[r2SCAN] LaPdSi (space group P6_3/mmc), tin-for-silicon substitution, 1 of 8 replaced: substitution energy = 0.25 eV
[PBEsol] CdHg2S2Se (space group Cmc2_1), chlorine-for-selenium substitution, 1 of 6 replaced: substitution energy = -0.20 eV